DFT results

Crystal  Space group  Case  Method  Remark  Result
a free-standing (100) film of 5 cation layers cut from body-centred tetragonal (P42/mnm) ZnO  -  indexed on a 5.5 × 5.5 × 3.3 Å cell, bare  r2SCAN+rVV10  not checked against measurements  surface energy σ (mean of both faces) 0.9 J/m²; energy above the bulk wurtzite phase (P63mc) 282.5 meV per cation; energy of the crystal that it was cut from relative to the bulk wurtzite (P63mc) phase 76.7 meV per cation; unsigned vacuum potential jump ΔV_vac between opposite faces 0.00 eV
free-standing Hf₀.₅Zr₀.₅O₂ slab (parent phase: monoclinic P21/c, orientation: (1̄11), cation layers: 5)  -  Hf/Zr in alternate layers, double-sided adsorption, 1 H₂O per side, cell area 44 Å²  one-shot HSE06 on r2SCAN+rVV10 orbitals and geometries  the same calculation in r2SCAN+rVV10 missed its lab check  surface energy σ (mean of both faces, relative to the crystal and free H2O at 0 K) 0.6 J/m²; mean H₂O uptake energy per molecule, relative to the adsorbate-free film (negative if downhill) -1.290 eV
isolated slab with 12 metal-atom layers built from bulk ferroelectric Pca21 ZrO₂ in the (011) orientation  -  3 adsorbed H₂O per face in a 38 Å² cell, negative face given 1 H⁺ taken from the positive face, polar direction c  LDA on r2SCAN+rVV10 geometries  not checked against measurements  surface energy σ (mean of both faces, relative to the crystal and free H2O at 0 K) -0.4 J/m²; total energy referenced to the bulk monoclinic (P21/c) crystal and isolated H₂O molecules at T = 0 K -47.1 meV per cation; ΔE_bulk of the parent phase relative to the m-phase (P21/c) 40.1 meV per cation
free-standing (01-11) film of 3 cation layers cut from hexagonal (P-3m1) La2O3  -  bare slab, Miller indices for a 3.9 × 3.9 × 6.1 Å cell  one-shot HSE06 on r2SCAN+rVV10 orbitals and geometries  not checked against measurements  surface energy σ (mean of both faces) 0.7 J/m²; energy relative to the bulk hexagonal (P-3m1) phase 392.9 meV per cation
ruthenium monoaluminide (RuAl)  Pm3̄m, #221  (4 4 1̄) face, miscut from (110), not reconstructed, second most favorable edge in PBEsol at the middle of the chemical potential range, most undercoordinated atom Ru with 7 neighbors, 0.5 Al atoms per period short of the bulk-plus-terrace count  PBEsol  not checked against measurements  surface energy σ (chemical potentials midway between the pure elements' limits) 3.0 J/m²
freestanding anatase (I41/amd) TiO₂ (112) slab with 6 cation layers  -  oxygen replaced with nitrogen on both faces, 1 × (3 out, 2 in) per face per 29 Å² cell  one-shot HSE06 on r2SCAN+rVV10 orbitals and geometries  not checked against measurements  surface energy σ (mean of both faces, relative to the crystal and free NH3 and H2O at 0 K) 3.6 J/m²; ΔE per 3 O → 2 N substitution (vs. bare film, NH₃ in, H₂O out, negative if favorable) 4.992 eV; ionisation energy change ΔIE from the bare film (bulk band-edge reference, two-face average) -1.08 eV
free-standing HfO₂ slab (parent phase: monoclinic P21/c, orientation: (111), cation layers: 3)  -  with 4 adsorbed H₂O per face in a 49 Å² surface unit cell  LDA on r2SCAN+rVV10 geometries  the same calculation in r2SCAN+rVV10 missed its lab check  surface energy σ (mean of both faces, relative to the crystal and free H2O at 0 K) -0.5 J/m²; mean H₂O uptake energy per molecule, relative to the adsorbate-free film (negative if downhill) -1.640 eV
free-standing rock-salt (Fm-3m) MgO(110) slab with 10 cation layers  -  1:1 replacement of oxygen by NH, 2 per side in a 50 Å² (2×2) cell  r2SCAN on r2SCAN+rVV10 geometries  not checked against measurements  surface energy σ (mean of both faces, relative to the crystal and free NH3 and H2O at 0 K) 3.4 J/m²; energy relative to the bulk rock salt (Fm-3m) phase and free NH3 and H2O at 0 K 522.8 meV per cation; E_sub per O replaced by NH (referenced to the clean slab, NH₃ consumed, H₂O formed, negative if favored) 1.331 eV
nickel disilicide (NiSi₂)  Fm3̄m, #225  (221) slab, outer planes as cut: Si2/Ni/Si2/Ni at depths of 0.0/0.5/0.9/1.4 Å  optB88-vdW//rev-vdW-DF2  not checked against measurements; in this method the crystal is unstable against its neighbouring phases  surface energy σ (at mid-range chemical potentials) 1.3 J/m²
free-standing (0001)-cut membrane of corundum-structured Ga₂O₃ (R3̄c) comprising 5 cationic layers  -  bare slab, Miller indices for a 5.0 × 5.0 × 13.4 Å cell  LDA on r2SCAN+rVV10 geometries  not checked against measurements  surface energy σ (mean of both faces) 1.3 J/m²; energy relative to the bulk β (C2/m) phase 343.2 meV per cation; energy of the crystal that it was cut from relative to the bulk β (C2/m) phase -6.1 meV per cation; unsigned vacuum potential jump ΔV_vac between opposite faces 0.00 eV
copper dialuminide (CuAl₂)  I4/mcm, #140  (211) slab, outer planes as cut: Al/Al/Al/Cu at depths of 0.0/0.1/0.4/0.7 Å, axes: 6.0 × 6.0 × 4.9 Å  rev-vdW-DF2  not checked against measurements  surface energy σ (at mid-range chemical potentials) 1.4 J/m²; surface energy σ (Al-poor limit) 1.4 J/m²; surface energy σ (Al-rich limit) 1.4 J/m²
vanadium trialuminide (VAl₃)  I4/mmm, #139  (213) slab, outer planes as cut: Al/Al/Al/V at depths of 0.0/0.4/0.7/1.1 Å, axes: 3.8 × 3.8 × 8.3 Å  optB88-vdW//rev-vdW-DF2  not checked against measurements  surface energy σ (at mid-range chemical potentials) 1.7 J/m²